Calculated properties

Q: What does harmonic transition-state theory on rev-vdW-DF2 give for the reaction Rh(cod)(Cp)* → Rh(Cp)* + cod* on Rh(111) precovered with 7.6 O per nm² (1.57 nm² cell, cod: 1,5-cyclooctadiene) (remark: this method missed its lab check on clean surfaces' barriers; the layer rearranges into a higher form than its reference, and a lower one may exist; the layer has a lower arrangement that the search missed; the saddle has no imaginary mode on a rigid slab; the search may have missed a lower arrangement of the layer; DFT didn't follow the whole path; may be too fast, as any rise to the separated fragments isn't counted)?
A: The log10(k_f/s⁻¹) at 200 °C is -8.8, the log10(k_f/s⁻¹) at 300 °C is -5.1 and the log10(k_f/s⁻¹) at 400 °C is -2.6.

Task: estimate the harmonic transition-state theory on optB88-vdW//rev-vdW-DF2 result for the H₂* → 2H* step on Ir(211) precovered with hexafluoroacetylacetonate (hfac) at 2.2 per nm² (1.82 nm² cell, hfac: hexafluoroacetylacetonate) (remark: the same calculation in rev-vdW-DF2 missed its lab check on clean surfaces' barriers; it may split as it lands; the saddle is mainly another motion than the bond's breaking).
Answer: log10(k_f/s⁻¹) at 200 °C 12.3, log10(k_f/s⁻¹) at 300 °C 12.5 and log10(k_f/s⁻¹) at 400 °C 12.5

Q: What does harmonic transition-state theory on RPBE//rev-vdW-DF2 give for the reaction Al(iPr-amd)(C2H5)* → Al(C2H5)* + iPr-amd* on Al/Cu-terminated θ-CuAl2(101) (iPr-amd: N,N'-diisopropylacetamidinate) (remark: a much lower path may exist; DFT didn't follow the whole path)?
A: The log10(k_f/s⁻¹) at 200 °C is -1.9, the log10(k_f/s⁻¹) at 300 °C is 0.6, the log10(k_f/s⁻¹) at 400 °C is 2.4 and the log10 of the reverse rate coefficient in s⁻¹ per surface site at 300 °C, for unit coverages of the reacting species is 1.9.

Task: estimate the harmonic transition-state theory on RPBE//rev-vdW-DF2 result for SiH₃N(CH₃)₂* → N(CH₃)₂* + SiH₃* on Mo(111) (remark: it probably has a faster way to split; no saddle was found on the path).
Answer: log10(k_f/s⁻¹) at 200 °C 7.6, log10(k_f/s⁻¹) at 300 °C 8.6, log10(k_f/s⁻¹) at 400 °C 9.3, log10 of the reverse rate coefficient in s⁻¹ per surface site at 300 °C, for unit coverages of the reacting species -2.5 and log₁₀ of the surface reaction probability per collision from the gas phase at 300 °C -0.1

Q: What does harmonic transition-state theory on optB88-vdW//rev-vdW-DF2 give for the reaction Co(CH2CHCH2)(CO)3* → Co(CH2CHCH2)(CO)2* + CO* on Co/Si-terminated CoSi(100) precovered with 20.5 Co per nm² (1.56 nm² cell) (remark: the same calculation in rev-vdW-DF2 missed its lab check on clean surfaces' barriers; an adsorbed state may be short-lived; it may split as it lands; the barrier may be far too high, as the top wasn't joined to the reactant; no saddle, as the path falls straight to the products; may be too fast, as any rise to the separated fragments isn't counted)?
A: The log10(k_f/s⁻¹) at 200 °C is 9.9, the log10(k_f/s⁻¹) at 300 °C is 10.5 and the log10(k_f/s⁻¹) at 400 °C is 11.0.

Q: What does harmonic transition-state theory on rev-vdW-DF2 give for the reaction NbBr5* + H* → NbBr4* + HBr* on Si-terminated NbSi2(10-12) precovered with 9.8 H per nm² (1.53 nm² cell) (remark: this method missed its lab check on clean surfaces' barriers; the surface itself rearranges; the layer rearranges into a higher form than its reference, and a lower one may exist; it may split as it lands; the barrier may be too high, as the path starts above the reactants' lowest state; the saddle has no imaginary mode on a rigid slab; may be too fast, as any rise to the separated fragments isn't counted)?
A: The log10 of the site-normalized forward rate constant in s⁻¹ at unit coverages, 200 °C is -4.9, the log10 of the site-normalized forward rate constant in s⁻¹ at unit coverages, 300 °C is -1.5 and the log10 of the site-normalized forward rate constant in s⁻¹ at unit coverages, 400 °C is 0.8.

Q: What does harmonic transition-state theory on r2SCAN+rVV10//rev-vdW-DF2 give for the reaction Al(C2H5)2(dmap)* → Al(C2H5)(dmap)* + C2H5* on Al-terminated Ni2Al3(10-11) (dmap: 1-dimethylamino-2-propoxide) (remark: the same calculation in rev-vdW-DF2 missed its lab check on barriers; no saddle was found on the path)?
A: The log10(k_f/s⁻¹) at 200 °C is 8.6, the log10(k_f/s⁻¹) at 300 °C is 9.5, the log10(k_f/s⁻¹) at 400 °C is 10.0, the log10 of the reverse rate coefficient in s⁻¹ per surface site at 300 °C, for unit coverages of the reacting species is 3.7 and the log₁₀ of the surface reaction probability per collision from the gas phase at 300 °C is 0.0.

Task: estimate the harmonic transition-state theory on r2SCAN+rVV10//rev-vdW-DF2 result for the reaction Co(Me-amd)2* → Co(Me-amd)* + Me-amd* on Si-terminated CoSi2(111) precovered with 5.4 CH3 per nm² (1.49 nm² cell, Me-amd: N,N'-dimethylacetamidinate) (remark: the same calculation in rev-vdW-DF2 missed its lab check on clean surfaces' barriers; the surface itself rearranges; an adsorbed state may be short-lived; the barrier may be far too high, as the path may not begin at the reactant's lowest pose; the barrier may be far too high, as the top wasn't joined to the reactant; no saddle, as the path falls straight to the products; may be too fast, as any rise to the separated fragments isn't counted; may be bound too weakly, as this method favours another spin).
Answer: log10(k_f/s⁻¹) at 200 °C 8.6, log10(k_f/s⁻¹) at 300 °C 9.4 and log10(k_f/s⁻¹) at 400 °C 9.9